When CaCuP in P63/mmc is calculated with r2SCAN with HSE06 band edges, the Fermi-level limit for hole doping measured upward from the top of the valence band is -1.90 eV and the n-type doping limit (E_CBM − E_F) is 0.04 eV. We ran r2SCAN with HSE06 band edges on a missing Ca atom in SrCa5S6 in C2/m (4g site at (0, 0.33, 0), under growth conditions most favorable to the defect) and found that its formation energy ΔE_f with the Fermi level at the center of the bandgap is 1.00 eV. We ran r2SCAN with HSE06 band edges on a missing Si atom in chalcopyrite cadmium silicon arsenide (remark: further charges may be stable) and found that its number of unpaired spins in charge state +2 is 0.00, its number of unpaired spins in charge state 0 is 0.00, its number of unpaired spins in charge state -3 is 1 and its number of unpaired spins in charge state -4 is 0.00. We ran r2SCAN+rVV10 on KPbAsF6 in P3 and found that its V/N is 15.4 Å³/atom. We ran r2SCAN on the (101) surface of MnRhSi in Pnma (ending in MnSi over Mn) and found that its surface energy per unit area is 1.73 J m⁻². We ran r2SCAN with HSE06 band edges on C on the P site in Be2Sn2As3P in C2 and found that its (0/-) CTL above the VBM is 0.03 eV and its (0/-) CTL below the CBM is 1.33 eV. When Co on the Sn site in magnesium tin nitride in Pna21 is calculated with HSE06, the (+/0) CTL above the VBM is 0.49 eV, the (+/0) CTL below the CBM is 1.78 eV, the (0/-) CTL above the VBM is 1.25 eV and the (0/-) CTL below the CBM is 1.02 eV. When Cl on S's site in Ba2TiS4 in Pnma (site 4c at 0.02 0.25 0.91) is calculated with r2SCAN+rVV10 with HSE06 band edges (remark: further charges may be stable), the (+/0) CTL above the VBM is 2.25 eV and the (+/0) CTL below the CBM is 0.71 eV. We ran HSE06 on selenium dioxide (001) in P212121 (outermost layer O, subsurface Se, from the bulk band edges) and found that its E_vac − E_CBM is 4.09 eV. When P on the Si site next to H at an interstitial site in beta-silicon nitride in P63/m is calculated with HSE06, the binding energy (Fermi energy at the valence band edge, energy released on pairing) is -0.63 eV, the binding energy (Fermi energy at mid-gap, energy released on pairing) is 0.55 eV and the binding energy (neutral pair from neutral constituents, energy released on pairing) is 3.46 eV. When Zn3Ta2O8 (001) in C2/c (outermost layer a half layer of Zn, subsurface O, O, Ta, 2 O, Zn, 2 O, Ta, O, O, 2 Zn and O) is calculated with r2SCAN, the energy of occupied surface states above the valence band maximum is 0.17 eV and the average surface stress (f_xx + f_yy)/2 (positive in tension) is 0.7 N/m. When Tl on the Pb site in NaPbB5O9 in P21/c is calculated with r2SCAN with HSE06 band edges, the (+/0) CTL above the VBM is 1.72 eV, the (+/0) CTL below the CBM is 4.23 eV, the (0/-) CTL above the VBM is 1.95 eV and the (0/-) CTL below the CBM is 4.00 eV. When the (101) surface of In4(P2S6)3 in P21/c (ending in 2 S (out of In2P2S6) over PS3 (out of InP2S6), InPS3 (out of InP2S6), In2P2S4 (out of In2P2S6) and InP2S6, from the bulk band edges) is calculated with r2SCAN+rVV10, the ionization potential is 6.50 eV. When ScZrTi2As2 (101) in I4mm (outermost layer Sc, subsurface Ti) is calculated with r2SCAN, the E_vac − E_F is 3.68 eV. We ran r2SCAN+rVV10 with HSE06 band edges on S vacancy in W3MoS8 in P-6m2 (site 2h at 1/3 2/3 0.44) and found that its number of unpaired spins in charge state 0 is 0.00 and its number of unpaired spins in charge state -1 is 1. We ran r2SCAN on Y3Ir2 (001) in I4/mcm (outermost layer YIr, subsurface 4 Y) and found that its E_vac − E_F is 3.03 eV.